Computed values

model SiOCH: methylated a-SiO2, 2.8 Si-CH3 nm⁻², 1.4 OH nm⁻², (1-ethyl-1,4-cyclohexadiene)(ethylbenzene)ruthenium adsorbed on a full inhibitor layer of (dimethylamino)trimethylsilane (bound by SiMe3(NMe2) + H* → SiC3H9* + C2H7N; 0.7 per nm²), in-plane cell area 1.45 nm², pressure of the gas 10 Pa
functional: transition-state theory on rev-vdW-DF2//r2SCAN+rVV10
remark: not checked against measurements; crowded by its periodic images; one patch of a glass that a learned potential made; the slab may have a lower form; with estimated vibrations
log10 of the equilibrium fractional coverage by the intact molecule, ignoring reactions (250 °C): -8.7

bare Ru(0001) slab, bis(ethylcyclopentadienyl)ruthenium adsorbed on a full inhibitor layer of benzotriazole (bound by benzotriazole → C6H5N3*; 1.9 per nm²), less one molecule per cell,, in-plane cell area 1.57 nm², pressure of the gas 10 Pa
functional: transition-state theory on r2SCAN+rVV10
remark: not checked against measurements; with estimated vibrations
log10 of the equilibrium fractional coverage by the intact molecule, ignoring reactions (250 °C): 0.0

amorphous Al2O3 with 7.2 OH per nm², acetic acid adsorbed, 1.11 nm² cell, gas at 10 Pa
functional: transition-state theory on HSE06-D3(BJ)//r2SCAN+rVV10
remark: not checked against measurements; includes a surface proton's move; one patch of a glass that a learned potential made; the slab has a lower form
log10 of the equilibrium fractional coverage by the intact molecule, ignoring reactions (250 °C): -0.9

amorphous Si3N4 with 4.3 NH2 and 4.3 NH per 100 Å² of surface, tetraisopropoxohafnium adsorbed, in-plane cell area 2.33 nm², pressure of the gas 10 Pa
functional: transition-state theory on ωB97M-V//r2SCAN+rVV10
remark: not checked against measurements; one patch of a glass that a learned potential made; the slab has a lower form
log10 of the equilibrium fractional coverage by the intact molecule, ignoring reactions (250 °C): 0.0

clean C54-TiSi2(001), MoO2Cl2 adsorbed on a full inhibitor layer of butanal (bound by butanal → C4H7O* + H*; 3.8 per nm²), less one molecule per cell,, in-plane cell area 1.57 nm², pressure of the gas 10 Pa
functional: transition-state theory on rev-vdW-DF2//r2SCAN+rVV10
remark: not checked against measurements; the slab has a lower form; with estimated vibrations
log10 of the equilibrium fractional coverage by the intact molecule, ignoring reactions (400 °C): 0.0

amorphous HfO2 with 6.7 OH per nm², HfI4 adsorbed on a full inhibitor layer of acetylacetone (enol) (bound by Hacac + OH* → C5H7O2* + H2O; 3.3 per nm²), less one molecule per cell,, 1.19 nm² cell, gas at 10 Pa
functional: transition-state theory on rev-vdW-DF2//r2SCAN+rVV10
remark: not checked against measurements; one patch of a glass that a learned potential made; with estimated vibrations
log10 of the equilibrium fractional coverage by the intact molecule, ignoring reactions (250 °C): -5.3

pristine TiN(100), MoO2Cl2 adsorbed on a full inhibitor layer of acetylacetone (enol) (bound by Hacac → C5H7O2* + ½ H2; 3.4 per nm²), in-plane cell area 1.78 nm², pressure of the gas 10 Pa
functional: transition-state theory on rev-vdW-DF2//r2SCAN+rVV10
remark: not checked against measurements; the adsorbed precursor is ionized, so this holds only at about one per cell; with estimated vibrations
log10 of the equilibrium fractional coverage by the intact molecule, ignoring reactions (400 °C): -6.8

bare Cu(111) slab, HfI4 adsorbed on a full inhibitor layer of pyridine (bound by pyridine → C5H4N* + ½ H2; 4.7 per nm²), in-plane cell area 1.48 nm², pressure of the gas 10 Pa
functional: transition-state theory on rev-vdW-DF2//r2SCAN+rVV10
remark: not checked against measurements; with estimated vibrations
log10 of the equilibrium fractional coverage by the intact molecule, ignoring reactions (250 °C): -9.4

bare W(110) slab, tetrakis(dimethylamido)hafnium adsorbed on a full inhibitor layer of trimethoxy(propyl)silane (bound by Si(nPr)(OMe)3 → SiC5H13O2* + CH2O* + ½ H2; 2.0 per nm²), in-plane cell area 1.48 nm², pressure of the gas 10 Pa
functional: transition-state theory on rev-vdW-DF2//r2SCAN+rVV10
remark: not checked against measurements; the inhibitors move aside, over an unknown barrier; with estimated vibrations
log10 of the equilibrium fractional coverage by the intact molecule, ignoring reactions (250 °C): -9.0